Calculated properties

The Ba–Ti complex (Ba$_\text{Hf}$–Ti$_\text{Hf}$) in monoclinic hafnium oxide was studied in HSE06, where its complex binding energy (energy cost of separating the pair) for Ba$_\text{Hf}$[2-] + Ti$_\text{Hf}$[0] ⇌ (Ba$_\text{Hf}$–Ti$_\text{Hf}$)[2-] equals 0.79 eV and its complex binding energy (energy cost of separating the pair) for Ba$_\text{Hf}$[2-] + Ti$_\text{Hf}$[-] ⇌ (Ba$_\text{Hf}$–Ti$_\text{Hf}$)[3-] equals 0.04 eV.